[OFR2] Mg2HgZnS4(100) surface [No. 121], 14.2 Å thick film: electron affinity = 3.88 eV
[r²SCAN+D3(BJ)] ScAgSe2 [P212121], (100) surface, 6.0 Å film: electron affinity = 4.20 eV